DFT results

r2SCAN meta-GGA gives KReO4 (I41/a) (at 300 K) a median MFP of heat-carrying phonons of 9.1 nm.
r2SCAN meta-GGA predicts that VSbO5 (C2/c) (T = 300 K) has a wavenumber below which vibrational modes carry 50% of the heat current of 75 1/cm and a wavenumber below which vibrational modes carry 90% of the heat current of 229 1/cm.
r2SCAN meta-GGA gives AgMnTeO6 (P-31c) a magnetic Curie temperature of 160 K, a magnetic ordering temperature in the mean-field approximation of 177 K, a Curie-Weiss temperature θ_CW of 177 K and a width of the magnon spectrum of 55 meV.
r2SCAN meta-GGA gives gold-197 Mössbauer spectra of HfAuZn (P63/mmc) a quadrupole splitting ΔE_Q of Au of 3.37 mm/s, an EFG tensor eigenvalue V_zz for Au of 31.8 ×10²¹ V/m² and a η_Q(Au) of 0.00.
r2SCAN meta-GGA predicts that iridium-193 Mössbauer spectra of Mg3TiIr2 (Fd-3m) has a quadrupole splitting ΔE_Q of Ir of -1.20 mm/s, an EFG tensor eigenvalue V_zz for Ir of -7.77 ×10²¹ V/m² and a η_Q(Ir) of 0.00.
r²SCAN with spin–orbit coupling predicts that Mg2MnWO6 (R3) has a MAE density of -0.095 MJ/m³ and an anisotropy energy E_ani of -0.064 meV per magnetic atom.
r²SCAN with HSE06 band edges gives an O vacancy in ilmenite-type LiNbO3 (remark: further charges may be stable) a classical hole capture barrier from the configuration coordinate diagram (initial charge +1) of 1.21 eV and a peak emission energy E_em for hole capture at charge +1 (if radiative) of 2.64 eV.
r²SCAN with HSE06 band edges predicts that interstitial Cu in coesite (SiO2) (remark: further charges may be stable) has a zero-phonon transition energy for hole capture by the q = -1 defect of 5.90 eV.
r2SCAN meta-GGA gives MgZn5Ga8 (I-4) an elastic stiffness constant C44 of 35.3 GPa.
r²SCAN with HSE06's shift gives amorphous GaSe (atomic ratio Ga:Se = 13:87) a computed Tauc gap of 1.435 eV.
r²SCAN+rVV10 predicts that gold-197 Mössbauer spectra of BaGdAuSe3 (Cmcm) has a quadrupole splitting ΔE_Q of Au of -1.00 mm/s, an EFG tensor eigenvalue V_zz for Au of -8.43 ×10²¹ V/m² and a η_Q(Au) of 0.87.
r²SCAN+rVV10 with HSE06 band edges predicts that R-3m Bi2Te3(0001) on R-3 ZnTiO3(0001) has a valence-band offset (Bi2Te3 minus ZnTiO3) of 1.47 eV and a conduction-band offset (Bi2Te3 minus ZnTiO3) of -3.18 eV.
r2SCAN meta-GGA predicts that Pt3Cu4 (R-3) has an EFG tensor eigenvalue V_zz for Pt of 1.26 ×10²¹ V/m² and a η_Q(Pt) of 0.92.
r²SCAN+rVV10 with HSE06 band edges gives the P4/nmm BiOBr (001)/P42/nmc HfO2 (001) heterointerface (remark: this method missed its lab check) a conduction-band offset (BiOBr minus HfO2) of -2.43 eV.
r²SCAN with spin–orbit coupling gives BiFeO4 (Cmmm) an orbital moment per Fe atom for M ∥ [1 −0.07 0] of 0.016 μB and a Fe orbital moment for magnetization along the c axis of 0.015 μB.
r2SCAN meta-GGA gives HoRh (Pm-3m) a CIELAB a* of 8.
HSE06 with spin–orbit coupling predicts that Ti2TlC (P63/mmc) has a thermoelectric power of the undoped crystal at 900 K with density-of-states scattering of 7 μV/K.
HSE06 hybrid DFT gives an In-on-Se antisite defect in ScInSe2 (R3m) (3a (0, 0, 0.6)) an ε(-1/-3) − E_v of 0.20 eV and an E_c − ε(-1/-3) of 0.19 eV.
r²SCAN with spin–orbit coupling predicts that HfTiMnIn (P4mm) has a MAE density of 0.83 MJ/m³ and an anisotropy energy E_ani of 0.38 meV per magnetic atom.
r²SCAN+rVV10 gives Mg2HgZn2Se5 (I-4m2) a size of the Hg NMR quadrupolar coupling C_Q of 76.8 MHz and a highest ν_NQR(Hg) of 38.4 MHz.
r2SCAN meta-GGA predicts that Zr3RhAu2Zn3 (P-62m) has an EFG tensor eigenvalue V_zz for Au of 31.2 ×10²¹ V/m², a η_Q(Au) of 0.00, a size of the Au NMR quadrupolar coupling C_Q of 413 MHz and a highest ν_NQR(Au) of 206 MHz.
r²SCAN with HSE06 band edges gives an O-on-N antisite defect in Zr3O3N2 (Cmcm) (under the most favorable growth conditions for the defect) (remark: further charges may be stable) a defect formation energy at mid-gap of -0.45 eV.
r2SCAN meta-GGA gives La6SnO12 (P-1) a μ_0M_s of 0.075 T and a spin polarization of the density of states at the Fermi level of -99 %.
r2SCAN meta-GGA predicts that Mg2IrGa3 (P63/mmc) has an EFG tensor eigenvalue V_zz for Ir of -11.4 ×10²¹ V/m² and a η_Q(Ir) of 0.00.